A substitutional Co impurity at the Si site in 3C-SiC (overall spin moment 0 μB when the defect charge is +1, 1 μB when it is 0) was studied in DD-r2SCAN (remark: a lower electronic state was found; such barriers missed their lab check, and real ones can be far lower), where its Marcus-theory energy barrier to electron capture, initial charge +1 equals 0.71 eV, its classical h⁺ capture barrier (CCD curve crossing, q_initial = 0) equals 0.25 eV and its ΔEb for h⁺ capture (Marcus), initial charge state 0 equals 0.27 eV.
A substitutional Zn impurity at the Y site in cubic Y2O3 (Y site surrounded by 6 O atoms averaging 2.28 Å away, m_tot(q = -2) = 1 μB, m_tot(q = -3) = 0 μB) was studied in r2SCAN (remark: it has rearranged away from the named sites; one charge is never the lowest (negative U); the host also self-traps holes; such barriers missed their lab check, and real ones can be far lower), where its ΔEb for h⁺ capture (Marcus), initial charge state -3 equals 1.85 eV.
A substitutional Be impurity at the Al site next to a N-site vacancy in 2H-AlN (overall spin moment 0 μB when the defect charge is +2, 1 μB when it is +1) was studied in HISS (remark: such barriers missed their lab check, and real ones can be far lower), where its Marcus-theory energy barrier to electron capture, initial charge +2 equals 1.77 eV, its classical h⁺ capture barrier (CCD curve crossing, q_initial = +1) equals 0.11 eV and its ΔEb for h⁺ capture (Marcus), initial charge state +1 equals 0.09 eV.
B on Si's site next to interstitial Cu in α-quartz SiO2 (P3221) (net spin 1 μB at charge -1 and 0 μB at charge -2, in a metastable form at charge -1) was studied in DD-r2SCAN (remark: it has rearranged away from the named sites; one charge is never the lowest (negative U); such barriers missed their lab check, and real ones can be far lower), where its Marcus-theory energy barrier to electron capture, initial charge -1 equals 1.45 eV.